Computed values

## C1 Ge9 in No. 44
DFT-PBE results
remark: doubtful
density of states within about 0.2 eV of the Fermi level: 0.056 states/eV per atom

## Cr1 N3 Nb1 Ti1 in No. 156, -1% equibiaxial strain in (0001)
DFT-PBEsol results
density of states within about 0.2 eV of the Fermi level: 0.412 states/eV per atom
spin polarisation near the Fermi level: -4.47 %
largest spin moment on one atom: 2.220 μB
energy relative to the unstrained cell: 3.278 meV/atom
mean in-plane stress, positive in tension: -5.332 GPa

## Hf1 N3 Nb1 W1 in No. 44, pressurized to 16 GPa
r2SCAN+rVV10 results
density of states within about 0.2 eV of the Fermi level: 0.342 states/eV per atom

## C40 NbSi2 in No. 181, uniaxial [1-100] strain of +1.5%
DFT-r2SCAN results
density of states within about 0.2 eV of the Fermi level: 0.355 states/eV per atom

## Mo1 S6 Sn2 in No. 12
rev-vdW-DF2 results
density of states within about 0.2 eV of the Fermi level: 0.455 states/eV per atom
spin polarisation near the Fermi level: 40.87 %
largest spin moment on one atom: 0.515 μB

## antiperovskite Cr3GaN in Pm-3m
SCAN results
density of states within about 0.2 eV of the Fermi level: 0.875 states/eV per atom

## Ru2B3 in P63/mmc, +1% biaxial strain in the (0001) plane, other dimensions held
DFT-r2SCAN results
density of states within about 0.2 eV of the Fermi level: 0.196 states/eV per atom
energy relative to the unstrained cell: 4.036 meV/atom
mean in-plane stress, positive in tension: 6.564 GPa

## Fe2 Mn1 Ni2 Pt3 in No. 65
DFT (LDA) results
density of states within about 0.2 eV of the Fermi level: 1.002 states/eV per atom
spin polarisation near the Fermi level: -22.41 %
largest spin moment on one atom: 2.998 μB

## Si6 Ta1 Ti1 V1 in No. 3
DFT-r2SCAN results
density of states within about 0.2 eV of the Fermi level: 0.276 states/eV per atom

## Ga1 Ge2 Sb1 Te5 in No. 156, +1.5% equibiaxial strain in (0001)
DFT (LDA) results
remark: doubtful
density of states within about 0.2 eV of the Fermi level: 0.223 states/eV per atom

## Cr1 Hf1 N3 Ti1 in No. 44
DFT-r2SCAN results
density of states within about 0.2 eV of the Fermi level: 0.297 states/eV per atom
spin polarisation near the Fermi level: -23.69 %
largest spin moment on one atom: 2.686 μB

## Co1 Mo1 Si1 in No. 189, uniaxial [11-20] strain of +1.5%
DFT-r2SCAN results
density of states within about 0.2 eV of the Fermi level: 0.934 states/eV per atom

## Ga1 Ge1 Ta3 V3 in No. 146
MS2 results
density of states within about 0.2 eV of the Fermi level: 1.421 states/eV per atom

## Hf1 O6 Sn1 Ti2 in No. 123, pressurized to 6 GPa
optB88-vdW+U results
density of states within about 0.2 eV of the Fermi level: 0.159 states/eV per atom

## TaRe in Cmmm
DFT (LDA) results
density of states within about 0.2 eV of the Fermi level: 0.520 states/eV per atom
mean Fermi velocity: 7.148 10⁵ m/s

## A15 Mo3Ga in No. 223
LDA (VWN) results
density of states within about 0.2 eV of the Fermi level: 0.459 states/eV per atom

## Ag2 Mn1 Sn1 in No. 225
DFT-PBE results
density of states within about 0.2 eV of the Fermi level: 0.338 states/eV per atom
mean Fermi velocity: 7.066 10⁵ m/s
spin polarisation near the Fermi level: -34.17 %
elastic constant C11: 69.86 GPa
elastic constant C12: 81.79 GPa
elastic constant C44: 37.73 GPa

## δ-WN, +1.8% [11-20]/[0001] shear strain
TPSS results
density of states within about 0.2 eV of the Fermi level: 0.500 states/eV per atom
mean Fermi velocity: 7.182 10⁵ m/s

## Cu3 Ni3 Sn2 in No. 6, +2% [100] uniaxial strain, lateral dimensions fixed
DFT-PBEsol results
density of states within about 0.2 eV of the Fermi level: 0.514 states/eV per atom
energy relative to the unstrained cell: 3.247 meV/atom
uniaxial stress, positive in tension: 3.831 GPa

## Ga2NP in P-6m2, on the lattice of Al2NP
rVV10 results
density of states within about 0.2 eV of the Fermi level: 0.098 states/eV per atom

## Al2 Nb1 Ru3 in No. 164
DFT (LDA) results
density of states within about 0.2 eV of the Fermi level: 0.464 states/eV per atom

## O6 Sc1 Ti2 Y1 in No. 156, pressurized to 4.5 GPa
DFT-PBE results
density of states within about 0.2 eV of the Fermi level: 0.405 states/eV per atom
spin polarisation near the Fermi level: 94.43 %
largest spin moment on one atom: 0.903 μB

## ordered PtPdGe0.5Si1.5 in No. 6, +1% equibiaxial strain in (001)
vdW-DF results
density of states within about 0.2 eV of the Fermi level: 0.272 states/eV per atom

## As1 Sc1 in No. 225, with the lattice vectors of HoAs
PW91 results
density of states within about 0.2 eV of the Fermi level: 0.129 states/eV per atom

## In1 Ni1 O4 Sc1 in No. 107, with the lattice vectors of LaScNiO4
DFT-PBEsol results
density of states within about 0.2 eV of the Fermi level: 0.309 states/eV per atom
spin polarisation near the Fermi level: -47.86 %
largest spin moment on one atom: 0.344 μB

## I1 S4 Ti2 Y1 in No. 123
PBEsol+SOC results
density of states within about 0.2 eV of the Fermi level: 0.487 states/eV per atom

## Se2 Ta1, 2D form, uniaxial strain ε_xx = +1.5%, x ∥ shortest lattice vector
DFT (LDA) results
density of states within about 0.2 eV of the Fermi level: 0.790 states/eV per atom
energy relative to the unstrained cell: 2.100 meV/atom
uniaxial stress, positive in tension: 1.320 N/m

## AuSbO2 in R-3m, at 5 GPa
DFT-PBEsol results
remark: doubtful
density of states within about 0.2 eV of the Fermi level: 0.088 states/eV per atom

## fcc Ag
revPBE results
density of states within about 0.2 eV of the Fermi level: 0.281 states/eV per atom
mean Fermi velocity: 13.79 10⁵ m/s

## La2PtGeO6 in R-3
AM05 results
density of states within about 0.2 eV of the Fermi level: 0.443 states/eV per atom

## B2 Hf2 Pt3 Rh3 in No. 99
DFT (LDA) results
density of states within about 0.2 eV of the Fermi level: 0.342 states/eV per atom

## Ba2ZnOsO6 in Fm-3m
DFT-PBEsol results
density of states within about 0.2 eV of the Fermi level: 0.486 states/eV per atom
spin polarisation near the Fermi level: 86.35 %
largest spin moment on one atom: 1.251 μB